Simulation summary

crystal, symmetry, theory, remark, net magnetic moment [μB/atom]
orthorhombic GeSn2, #52, DFT-r2SCAN, -, 0.00
tetragonal In2TaTi3, #123, DFT-r2SCAN, -, 0.00
SrC3Cl, P21/m, DFT-r2SCAN, -, 0.00
hexagonal Li2Se2, #194, r2SCAN+D4, -, 0.00
tetragonal CuNb, #129, DFT-r2SCAN, -, 0.00
hexagonal Li3Na3O4Zn, #186, DFT-r2SCAN, -, 0.00
trigonal I2SeY2, #164, r2SCAN+rVV10, -, 0.00
monoclinic Au5BiNi2O12, #8, r2SCAN+U, the magnetic order is undecided, 0.10
orthorhombic MgNdSb2, #57, optB86b-vdW, 4f moments left out, 0.00
orthorhombic Ag2H2Pt, #63, r2SCAN+rVV10, -, 0.00
TiSeS, F-43m, r2SCAN+rVV10, -, 0.00
rhombohedral CHf2, #166, r2SCAN+D4, -, 0.00
Pt7I8Br6, Cmce, DFT-r2SCAN, -, 0.00
rhombohedral N2NaW, #166, rev-vdW-DF2, -, 0.00
rhombohedral BrNZr, #166, DFT-r2SCAN, -, 0.00
cubic Al3Cu12Si4, #220, DFT-r2SCAN, -, 0.00